Calculated properties

When an O atom (neighbours Ga at 1.86 Å (which has 4 O), Ga at 1.94 Å (5 O), Zn at 2.05 Å (5 O), In at 2.36 Å (6 O); 2.26 Å from the defect) at an O vacancy (charge +2; the missing O was bonded to 1 In, 2 Ga and 1 Zn; nearest metals In at 2.3 Å, Ga at 2.3 Å, Ga at 2.4 Å, Zn at 2.9 Å and Ga at 3.0 Å) in amorphous In-Ga-Zn-O (In:Ga:Zn = 3:2:1) (1 eV broadening, energy scale calibrated to ZnO's measured peak) is calculated with r2SCAN with a full core hole (remark: not checked against measurements; a learned potential made the glass), the O K-edge absorption intensity at the top of peak 1 of 3 (as a cross section) is 1.16 Mb, the σ_peak (O K-edge, 2nd of 3 peaks) is 0.80 Mb and the oxygen K-edge X-ray absorption cross section at peak 3 of 3 is 0.81 Mb.

We ran PBEsol on HSE06 geometries on Mg on Zr's site next to a vacancy of O in monoclinic ZrO2 (P21/c) (charge -1, spin 1/2, on the O site with 3 Zr at a mean 2.09 Å, about C1 symmetry) and found that its total spin population on the Mg atoms is 0.05 electrons, its total spin population on the O atoms is 0.30 electrons and its total spin population on the Zr atoms is 0.64 electrons.

We ran r²SCAN on a Ga atom (bonded to 4 O; to 5 O without the defect; 2.15 Å from the defect) at an O vacancy (charge +2; the missing O was bonded to 3 Ga; nearest metals Ga at 2.0 Å, Ga at 2.1 Å, Ga at 2.7 Å, Ga at 2.7 Å and Zn at 3.2 Å) in amorphous Ga-Zn oxide (Ga:Zn = 5:1) (remark: not checked against measurements; a learned potential made the glass; without the cell's charged background, about 0.2 eV higher per unit of positive charge; with the core hole its sign may differ) and found that its initial-state Ga 1s binding energy relative to the average for gallium in the defect-free film is 0.81 eV and its initial-state Ga 1s core-level shift (CLS) from the same atom's binding energy in the pristine structure is 0.64 eV.

We ran HSE on Sc on Hf's site next to W on Hf's site in HfZrO4 (Pc) (an ordered alloy, in its lowest form at each charge) (remark: the supercell may bias an open shell's anisotropy; not checked against measurements) and found that its P_min (q = 0), lowest principal value of the elastic dipole tensor Pij (P > 0 for expansion) is -7.5 eV, its median of the three elastic dipole tensor eigenvalues for the defect with charge 0 (positive when the crystal tends to expand) is -5.4 eV and its highest principal component of the elastic dipole tensor, P_max (charge state 0, positive for expansion of the host) is -3.4 eV.

We ran transition-state theory with Eckart tunneling on ωB97M-V//ωB97X-D3(BJ) on the gas-phase abstraction Ir(acac)3 + OH → Ir(CH3C(O)CHC(CH2)O)(acac)2 + H2O (acac: acetylacetonate) (remark: not checked against measurements) and found that its base-10 logarithm of the high-pressure-limit probability of reaction per collision at 100 °C is -3.3, its base-10 logarithm of the high-pressure-limit probability of reaction per collision at 200 °C is -3.4, its base-10 logarithm of the high-pressure-limit probability of reaction per collision at 300 °C is -3.4 and its base-10 logarithm of the high-pressure-limit probability of reaction per collision at 400 °C is -3.4.

We ran binary-encounter-Bethe (BEB) theory on G0W0 levels//ωB97X-D3(BJ) on gaseous Mo(NtBu)Br (name: bromo(tert-butylimido)molybdenum) (remark: not checked against measurements) and found that its peak electron-impact TICS is 23.8 Å² and its electron kinetic energy at the ionisation cross-section peak (E_peak) is 69 eV.

We ran LAK + defect scattering theory on a defect pair of an interstitial C atom and the Ti vacancy in Si2Ti (#63) (in a hole beside the vacant site) (remark: not checked against measurements) and found that its isotropic average of the dilute-limit defect resistivity per at.% is 90.2 μΩ cm per at.%.

When the reaction In(CH3)3(g) → In(CH3)2* + CH3* (dissociative adsorption; In(CH3)2 goes to the P atom and CH3 to the In atom) at two bonded surface atoms (bare In and bare P) on pristine InP(110) (1.47 nm² cell) is calculated with r2SCAN+rVV10 (remark: this method missed its lab check on barriers; a barrierless path may exist; a lower path may exist; other bonds change too), the barrier height relative to the starting point of the path is 0.51 eV, the transition state energy ETS referenced to the non-interacting reactants is -0.95 eV and the backward energy barrier is 0.56 eV.

We ran PBEsol with a finer k-mesh on r2SCAN+rVV10 geometries on a wurtzite ZnO(0001) thin film sandwiched between IrAl(110) electrodes under short-circuit conditions (8 cation planes thick, CsCl-type IrAl strained to fit the film, abrupt single-domain model) (remark: the same calculation in r2SCAN+rVV10 missed its lab check; the electrode is strained by up to 6.5%; an electrode reconstructed; a band edge is near the Fermi level in r2SCAN+rVV10, so carriers may spill into the film; includes any change in the interface's bonding) and found that its ΔΦB for electrons (P away from electrode − P toward electrode) is -0.29 eV.

When a defect pair of a Mn-on-Ga substitution and the Ga vacancy in hexagonal GaN (charge -3, spin 2, about Cs symmetry) is calculated with r2SCAN on HSE06 geometries (remark: may be spin-contaminated), the total spin population on the Ga atoms is 0.13 electrons, the total spin population on the Mn atoms is 3.83 electrons and the total spin population on the N atoms is 0.04 electrons.

When the aqueous cleavage of the Ti-N bond of Ti(OH)3-NHTi(OH)3 (a cluster model of the oxidised surface of a nitride of Ti) by acetic acid (3 further explicit waters, etchant at 1 mol/L, a path on which the metal first binds the new group) is calculated with r2SCAN-D4/SMD//B3LYP-D4 (remark: this method missed its lab check; no saddle was found, so a constrained structure stands in for it; includes the metal's uptake of water; the metal may hold too few waters; forms with a further bridge, which can be much lower, were left out), the free energy of the second transition state (Ti–N bond breaking) relative to the isolated reactants at 25 °C is -34.3 kJ/mol.

When the aqueous-phase Si-O bond breaking of the silylated oxide or low-k film cluster model Si(C2H5)(CH3)2-OSiH3 by F⁻ (3 further explicit waters, etchant at 1 mol/L, associative path) is calculated with ωB97M-V/C-PCM//B3LYP-D4 (remark: this method missed its lab check; the change with temperature is unreliable), the lg(k/s⁻¹) per bond from Eyring theory at 80 °C and c(etchant) = 1 mol/L is -1.9.

When 2H-WSe2 (space group P63/mmc) doped with 2.0×10²¹ cm⁻³ vanadium occupying 12.5% of the tungsten sites (bulk layered crystal, periodic array of neutral dopants, at the undoped r2SCAN+rVV10 lattice, no spin-orbit coupling) is calculated with r2SCAN on r2SCAN+rVV10 geometries (remark: not checked against measurements; one dopant per cell can't show mixed charge states), the number of delocalised holes introduced per dopant is 1.

When Ta_Hf–N_O at the 180° domain wall lying on (100) in the polar Pca21 phase of HfO2 (with the tetragonal pattern reversed and the polar layers in register, charge 0, defect at (0, 0, 0) and (0.25, -0.25, 0.25) of the non-polar parent's cell, 3-fold O site, one defect per 51 Å² of wall) is calculated with LDA on r2SCAN+rVV10 geometries (remark: not checked against measurements), the absolute difference in defect energy between the two domains is 0.000 eV.

We ran PBEsol ΔSCF on r2SCAN+rVV10 geometries on a W atom (bonded to 5 Cl, and to 3 Cu of the surface) of intact adsorbed WCl5 on clean Cu(111) (coverage 1.14 per nm²) (remark: not checked against measurements; may be in another magnetic state; less sure for a transition metal in a compound) and found that its shift in W 4f7/2 core ionisation energy (binding energy plus adsorbate-free surface work function) relative to tungsten attached to 6 F in WF6 gas is -8.50 eV.

When RhSi (#198) (B20 structure, in shear on (001) along [100], other stresses relaxed) is calculated with r²SCAN, the strain normal to the shear plane at 1.4% shear strain is 0.0 %, the strain normal to the shear plane at 3.5% shear strain is 0.0 %, the strain normal to the shear plane at 7% shear strain is 0.2 %, the strain normal to the shear plane at 10.5% shear strain is 0.4 %, the strain normal to the shear plane at 14% shear strain is 0.7 % and the strain normal to the shear plane at 15.8% shear strain is 0.8 %.

When Ga on Mg's site next to Sc on Mg's site in MgO (Fm-3m) (charge -1, spin 1/2, about C2v symmetry, nucleus: O with 5 Mg at 2.03 to 2.13 Å and 1 Sc at 2.20 Å, 2.2 Å from the atom with the most spin, mean of 2 alike) is calculated with DD-PBE0 on HSE06 geometries (remark: the sign means little, as η is near 1), the ¹⁷O CQ is -0.77 MHz.

We ran r²SCAN on a C-on-La substitution in hexagonal La2O3 (net spin 1 μB at charge +2 and 0 μB at charge +1) (remark: the same atoms are lower as another defect; the host also self-traps holes; from an extrapolated curve; such barriers missed their lab check, and real ones can be far lower) and found that its classical hole-capture energy barrier from the crossing of the configuration-coordinate curves, initial charge +1 is 0.24 eV and its ΔEb for h⁺ capture (Marcus), initial charge state +1 is 0.27 eV.

When an O atom (bonded to 1 In and 2 Ga; 2.44 Å from the defect) at interstitial H (charge -1; as H on metal; nearest metals Ga at 1.7 Å, Ga at 1.8 Å, Ga at 2.7 Å, Ga at 3.2 Å and Ga at 3.2 Å) in amorphous In-Ga oxide (In:Ga = 1:5) is calculated with HSE06 on r2SCAN geometries (remark: such values missed their lab check; a learned potential made the glass; usually not the lowest form at this charge), the ¹⁷O QCC (C_Q) is 5.81 MHz.

When the band of the rock of CH2 bonded to C and N (mixed with the rock of CH3 bonded to C; the 2nd highest in wavenumber of 3 such; one mode per cell) at the reacting site after the step O-H* + Hf(NEt2)4 → O-Hf(NEt2)3* + HNEt2 on α-cristobalite SiO2(101) surface with 4.9 single silanol groups per nm² (1.6 nm² cell) is calculated with r2SCAN+rVV10 (remark: such values missed their lab check in r2SCAN+rVV10; the product may have lower forms), the harmonic frequency is 1148 cm⁻¹.

When MoCl4* + H* ⟶ MoCl3* + HCl* over the Si-terminated tetragonal-phase MoSi2(112) slab precovered with 7.3 H atoms per nm² (1.24 nm² cell) is calculated with harmonic transition-state theory on optB88-vdW//rev-vdW-DF2 (remark: the same calculation in rev-vdW-DF2 missed its lab check on clean surfaces' barriers; the barrier may be too high, as the path starts above the reactants' lowest state; the surface itself rearranges; the layer rearranges into a higher form than its reference, and a lower one may exist; the barrier may be too low, as DFT didn't follow the whole path; only an estimate, as no saddle converged; may be too fast, as any rise to the separated fragments isn't counted), the log10 k_fwd (s⁻¹ per site, unit coverages) at 200 °C is -1.2, the log10 k_fwd (s⁻¹ per site, unit coverages) at 300 °C is 1.4 and the log10 k_fwd (s⁻¹ per site, unit coverages) at 400 °C is 3.3.

When a defect pair of a C-on-O substitution and a Mg-on-Al substitution in alpha-Al2O3 (charge -1, spin 1, about C1 symmetry, nucleus: O with 4 Al at 1.85 to 2.00 Å, 2.66 Å from the atom with the most spin) is calculated with r2SCAN on HSE06 geometries (remark: in a test radical the isotropic part was over 25% off the all-electron value), the ¹⁷O Fermi contact term is -11.1 MHz and the anisotropic part b of the ¹⁷O hyperfine interaction (A∥ = a_iso + 2b) is -3.94 MHz.

We ran RPBE on r2SCAN geometries on one impact of a neutral 25 eV Ar atom on reconstructed β-Si3N4(0001) without any termination (incident along the normal, aimed at a point 0.1 Å from the highest Si atom, on a line that passes 0.10 Å from Si 0.6 Å below the top and 1.66 Å from N at the top, slab at 0 K, at the moment of the greatest force on the projectile) (remark: not checked against measurements; one trajectory, not a mean) and found that its potential energy U, with U = 0 for the slab at rest and the projectile infinitely far away is 15.19 eV.

When a Br atom (bonded to Ti, and to 2 Rh of the surface; one of 2 alike) of intact adsorbed TiBr4 on clean Rh(111) (coverage 1.01 per nm²) is calculated with r2SCAN ΔSCF on r2SCAN+rVV10 geometries (remark: its lab check passed, but had no case like this; partly dissociated, with a bond stretched by over 18%), the Br 3d5/2 binding energy (referenced to the Fermi level, calibrated to one measured line) is 69.05 eV.

We ran r2SCAN+rVV10 on single-layer ZrS2 stacked on polar single-layer CuGaP2Se6 (√3×√3 on 1×1 cells, rotated by 30°, the polar layer strained to fit, the polar layer's dipole towards ZrS2, which lies on its side with the Cu) (remark: not checked against measurements) and found that its interlayer adhesion energy is 17.76 meV/Å^2, its vertical distance between the nearest atomic planes of adjacent layers is 3.160 Å, its change in electrostatic potential from the vacuum below to the vacuum above is 0.223 V and its number of electrons transferred per unit area from the polar layer to ZrS2 is 4.14 ×10¹² cm⁻².

We ran optB86b-vdW on the AbA BcB AbA BcB polytype of 4-layer WSe2 (sites lettered from the bottom, anions in capitals) (remark: not checked against measurements; sensitive to the choice of valence shells) and found that its Eb per interface is 24.79 meV/Å^2.

We ran ωB97M-V/SMD//B3LYP-D4 on the aqueous cleavage of the Si-Cl bond of Si(SiH3)3-Cl (a cluster model of silicon after a halogen's etch) by acid hydrolysis with H3O⁺ (2 further explicit waters, etchant at 1 mol/L, associative path) (remark: this method missed its lab check; no saddle was found, so a constrained structure stands in for it; probably too high, as the hydronium must stay beside the bond) and found that its Gibbs free energy change at 25 °C from the separated reactants to transition state 1 (Si-O bond-forming step) is 73.6 kJ/mol and its ΔG(TS2, Si–Cl cleavage + H transfer) vs. separated reactants at 25 °C is 83.1 kJ/mol.

We ran r2SCAN ΔSCF on r2SCAN+rVV10 geometries on a Cl atom (bonded to Nb, and to Hf of the surface; Cl-Nb 2.51 Å, Cl-surface Hf 2.61 Å) of intact adsorbed NbCl5 on hydroxylated monoclinic HfO2(-111), with 2.3 terminal OH and 2.3 bridging OH per nm² (coverage 0.76 per nm²) (remark: its lab check passed, but had no case like this; a bond of the surface opens) and found that its BE(Cl 2p3/2) relative to E_vac of the surface prior to adsorption (single-line experimental calibration) is 204.07 eV.

We ran r²SCAN on a Pd substitutional in diamond-cubic Ge (at the measured lattice, charge 0) (remark: the ground state's spin is unsure) and found that its average Bader charge of 4 Ge atoms 4.1 Å from the defect center is -0.01 e and its atoms-in-molecules (AIM) charge of one germanium atom 4.2 Å from the defect's center is -0.01 e.

When NiCl2 + Al(C2H5)3 → Ni(C2H5)Cl + Al(C2H5)2Cl (gas-phase ligand exchange) is calculated with PBE0-D3(BJ)//ωB97X-D3(BJ) (remark: not checked against measurements), the TS enthalpy at 298 K relative to separated reactants (singlet pathway, step 2 of 2) is -93.7 kJ/mol.

When a Ga atom (bonded to 2 N at 1.95 to 1.99 Å and 1 O at 2.22 Å; bonded to the added O; 0.6 Å into the GaN from the interface at the Ga face (0001) of GaN) at an N vacancy with added O (charge 0; spin moment 1 μB; 1.4 Å into the GaN from the interface at the Ga face (0001) of GaN) in a stack of SiO2 on the polar faces of GaN is calculated with HSE06 ΔSCF (remark: atoms' shifts narrowly missed their lab check; one small model of the interface; the mean of any spin-split line), the Ga 2p core-level shift relative to the mean binding energy inside defect-free GaN is 0.35 eV.

We ran GGA-PBEsol on antipolar orthorhombic (Pbca) Hf0.5Zr0.5O2 doped with 3.12 cat.% Sr, charge-compensated by oxygen vacancies on 1.56% of the O sites (clamped to the polar phase's (111) plane at -1% biaxial strain, in its own lowest orientation, one quasi-random Zr16Hf15SrO63 cell) (remark: not checked against measurements) and found that its short lattice constant of the pseudocubic cell is 5.005 Å, its pseudocubic lattice parameter bpc, with apc ≤ bpc ≤ cpc is 5.070 Å and its length of the longest pseudocubic cell edge is 5.229 Å.